Simulation summary

compound	symmetry	system	theory	remark	work function [eV]	lab value
Sc4RhNi2	R-3m	(0001) surface plane, thickness t = 14.4 Å	DFT (LDA)	-	2.02	-
Au3AgSn2	Cmcm	(010) surface, 7.6 Å film	r2SCAN+SOC	-	4.16	-
Ti3Mo2Zn	-	(101) film, film thickness ~9 Å, {310}-oriented with respect to the parent cubic axes, V in place of the outermost Ti	DFT-PBEsol	-	3.73	-
BaMn2Ge2	I4/mmm	(1 0 0) surface plane, thickness t = 4.0 Å	DFT-r2SCAN	-	3.04	-
TiZn3	P63/mmc	(0001) surface plane, thickness t = 8.5 Å	DFT-r2SCAN	-	4.03	-
Mg2Pd4Sn3	-	(001) film, approximately 9 Å in thickness, {0001}-oriented in the parent hexagonal frame, lead in place of the outermost tin	MVS	-	4.54	-
Fe5Pt2Pd2Ni	P4mm	(1 1 0) surface plane, thickness t = 5.6 Å	DFT-PBEsol	-	4.90	-
Ga	Cmcm	(1 1 0) surface plane, thickness t = 15.7 Å	DFT (LDA)	-	4.24	Ga (Cmce): work function = 4.16 eV (mean of literature values, surface cleanliness less certain)
HfZr2TiS8	-	neutral S vacancy (site 1 of 8) in a sheet, 36-atom cell	r2SCAN+D3(BJ)	-	5.19	-
K2Pd3Se4	Fmmm	(1 1 0) surface plane, thickness t = 8.2 Å	DFT-PBEsol	-	4.59	-
Mg5VRh6	Cmmm	(0 1 0) surface plane, thickness t = 12.9 Å	rev-vdW-DF2	-	4.15	-
InGaTe2	-	neutral V_Ga in a sheet, periodic cell with 36 atoms	DFT-HSE06	doubtful	5.68	-
Pt2ZnGe2	P-3m1	(11-20) surface plane, thickness t = 8.6 Å	DFT (LDA)	-	4.76	-
Pt2Al	Pnma	(1 0 0) surface plane, thickness t = 5.4 Å	DFT-HSE06	doubtful: the cells may differ in a second way, such as a distortion that only some of them made, so their differences needn't come from the stated change	4.55	-
BaPtGa3	I4mm	(100) surface, 6.7 Å film	DFT-PBEsol	-	3.53	-
Pd7Ag6	R-3m	(10-11) surface, 8.8 Å film	DFT-HSE06	-	4.49	-
TiPdIn	P63/mmc	(10-10) surface plane, thickness t = 16.0 Å	DFT-r2SCAN	-	4.79	-
B19′ TiPd	-	(0 1 0) surface plane, thickness t = 13.6 Å	DFT-HSE06	-	4.02	-
V	Im-3m	(1 1 1) surface plane, thickness t = 16.2 Å	DFT-PBEsol	-	3.94	V (bcc, Im-3m): work function = 4.3 eV (photoelectric emission)
FeCo5Al6	Cmmm	(010) surface, 18.0 Å film	DFT-HSE06	-	4.64	-
SrPtZn	P4/nmm	(1 0 0) surface plane, thickness t = 10.8 Å	DFT-PBEsol	-	3.08	-
Sc8Hf2Zr	P-1	(0 0 1) surface plane, thickness t = 13.7 Å	DFT-HSE06	-	3.16	-
KPtF6	R-3m	(11-20) surface plane, thickness t = 3.8 Å	SOGGA	-	7.86	-
InS	-	Ge_In in a sheet, on 1 of 18 sublattice sites	DFT-PBEsol	doubtful	4.55	-